{"compound": "mercury zinc telluride HgZnTe2", "space_group": "P-4m2", "system": "Te-site Bi (Bi_Te), 5% Bi doping", "method": "hybrid DFT (HSE06)", "remark": "doubtful", "total magnetic moment per cell [μ_B]": 1}
{"compound": "Suzuki-type Na6MnCl8", "system": "Na-site Mg (Mg_Na), 16.7% Mg doping", "method": "DFT (PBE)", "remark": "doubtful: the moment doesn't fit the electron count, so bands are partly filled on this k-mesh", "total magnetic moment per cell [μ_B]": 4.35, "highest spin moment of any atom [μ_B]": 3.984}
{"compound": "Rb2MnS2", "space_group": "Ibam", "system": "neutral H interstitial, 30-atom cell", "method": "DFT (r2SCAN)", "remark": "not the ground state", "total magnetic moment per cell [μ_B]": 29, "highest spin moment of any atom [μ_B]": 4.219}
{"compound": "scheelite-type CaZnF4", "system": "neutral Zn vacancy defect (Vac_Zn), supercell size: 24 atoms", "method": "DFT (PBEsol)", "total magnetic moment per cell [μ_B]": 2, "highest spin moment of any atom [μ_B]": 0.170}
{"compound": "lithium strontium nitride LiSrN", "space_group": "P42/mmc", "system": "neutral Sr self-interstitial (Sr_i), supercell size: 24 atoms", "method": "DFT (r2SCAN)", "remark": "doubtful", "total magnetic moment per cell [μ_B]": 0.008}
{"compound": "Cs2LiIrC6N6", "space_group": "Fm-3m", "system": "neutral N vacancy defect (Vac_N), supercell size: 32 atoms", "method": "hybrid DFT (HSE06)", "total magnetic moment per cell [μ_B]": 1, "highest spin moment of any atom [μ_B]": 0.446}
{"compound": "CdZn4Se5", "space_group": "Cm", "system": "I substituting for Se (site 5 of 5), 1 in 15", "method": "WC", "remark": "doubtful: the moment doesn't fit the electron count, so bands are partly filled on this k-mesh", "total magnetic moment per cell [μ_B]": 0.603, "highest spin moment of any atom [μ_B]": 0.021}
{"compound": "monteponite (CdO)", "system": "O-site N (N_O), substitution level 1/16", "method": "DFT (PBE)", "remark": "doubtful: the moment doesn't fit the electron count, so bands are partly filled on this k-mesh", "total magnetic moment per cell [μ_B]": 0.857, "highest spin moment of any atom [μ_B]": 0.259}
{"compound": "indium aluminum nitride InAl5N6", "space_group": "Cm", "system": "N-site C (C_N) (site 1 of 6), substitution level 1/18", "method": "DFT (r2SCAN)", "total magnetic moment per cell [μ_B]": 0.999, "highest spin moment of any atom [μ_B]": 0.324}
{"compound": "cesium rhenium chloride Cs2ReCl6", "space_group": "Fm-3m", "system": "neutral Re vacancy defect (Vac_Re), supercell size: 36 atoms", "method": "DFT (PBE)", "total magnetic moment per cell [μ_B]": 5, "highest spin moment of any atom [μ_B]": 1.577}
{"compound": "beta-Si3N4", "space_group": "P63/m", "system": "C substituting for N (site 1 of 2), 1 in 16", "method": "SCAN", "total magnetic moment per cell [μ_B]": 1, "highest spin moment of any atom [μ_B]": 0.392}
{"compound": "SnSi5C6", "space_group": "P3m1", "system": "neutral Si vacancy (site 5 of 5), 36-atom cell", "method": "PBE+D3", "remark": "doubtful: the moment doesn't fit the electron count, so bands are partly filled on this k-mesh", "total magnetic moment per cell [μ_B]": 1.125, "highest spin moment of any atom [μ_B]": 0.602}
{"compound": "HfGe2SiO8", "space_group": "Cmmm", "system": "N substituting for O (next to 2 Ge and 1 Hf), 12.5% N", "method": "DFT (PBEsol)", "total magnetic moment per cell [μ_B]": 1}
{"compound": "Ti2Pt2GeSi", "space_group": "P-4m2", "system": "neutral Ti vacancy defect (Vac_Ti) (site 1 of 2), 48-atom simulation cell, -0.75% equibiaxial strain parallel to (001)", "method": "DFT (PBEsol)", "remark": "doubtful: the moment doesn't fit the electron count, so bands are partly filled on this k-mesh", "total magnetic moment per cell [μ_B]": 1.362, "highest spin moment of any atom [μ_B]": 0.068}
{"compound": "Si", "space_group": "P-3m1", "system": "neutral single vacancy (Vac_Si), supercell size: 36 atoms", "method": "DFT (PBE)", "remark": "doubtful", "total magnetic moment per cell [μ_B]": 0.500, "highest spin moment of any atom [μ_B]": 0.101}
{"compound": "matteuccite (NaH3SO5)", "system": "O-site N (N_O) (site 5 of 5), 5% N doping", "method": "PW91", "total magnetic moment per cell [μ_B]": 1.001, "highest spin moment of any atom [μ_B]": 0.621}
{"compound": "Al8P3As5", "space_group": "Cm", "system": "neutral As vacancy defect (Vac_As) (site 1 of 5), supercell size: 32 atoms", "method": "PBE+D3(BJ)", "remark": "doubtful", "total magnetic moment per cell [μ_B]": 0.111, "highest spin moment of any atom [μ_B]": 0.014}
{"compound": "BiSbSeTe2", "system": "neutral Sb vacancy (next to 2 Se and 4 Te) in a sheet, 20-atom cell", "method": "DFT (PBE)", "remark": "doubtful: the moment doesn't fit the electron count, so bands are partly filled on this k-mesh", "total magnetic moment per cell [μ_B]": 0.558, "highest spin moment of any atom [μ_B]": 0.098}
{"compound": "Si6GeC5", "space_group": "P31m", "system": "neutral H interstitial, 36-atom cell", "method": "DFT (LDA)", "remark": "doubtful: the moment doesn't fit the electron count, so bands are partly filled on this k-mesh", "total magnetic moment per cell [μ_B]": 0.682, "highest spin moment of any atom [μ_B]": 0.150}
{"compound": "scandium gallium aluminum nitride ScGaAl2N4", "space_group": "Pm", "system": "neutral Al vacancy defect (Vac_Al) (site 2 of 2), supercell size: 32 atoms", "method": "DFT (r2SCAN)", "total magnetic moment per cell [μ_B]": 3, "highest spin moment of any atom [μ_B]": 0.585}
{"compound": "barium zirconium hafnium oxide Ba3ZrHf2O9", "space_group": "P4/mmm", "system": "Hf-site Fe (Fe_Hf), substitution level 1/4", "method": "PBEsol+U", "total magnetic moment per cell [μ_B]": 4, "highest spin moment of any atom [μ_B]": 3.624}
{"compound": "CdHgSTe", "space_group": "P3m1", "system": "V substituting for Cd, under +0.8% of biaxial strain in the (0001) plane (on the ordered crystal's own axes), 25% V", "method": "DFT (PBEsol)", "remark": "doubtful: the moment doesn't fit the electron count, so bands are partly filled on this k-mesh", "total magnetic moment per cell [μ_B]": 2.483, "highest spin moment of any atom [μ_B]": 1.796}
{"compound": "lithium chloride LiCl", "space_group": "Immm", "system": "Li-site Zn (Zn_Li), +1.5% biaxial strain in the (110) plane, 1/27 doping", "method": "DFT (LDA)", "total magnetic moment per cell [μ_B]": 0.994, "highest spin moment of any atom [μ_B]": 0.384}
{"compound": "Ga6PAs5", "space_group": "P3m1", "system": "neutral As vacancy defect (Vac_As) (site 2 of 5), supercell size: 36 atoms", "method": "DFT (PBEsol)", "remark": "doubtful", "total magnetic moment per cell [μ_B]": 0.469, "highest spin moment of any atom [μ_B]": 0.053}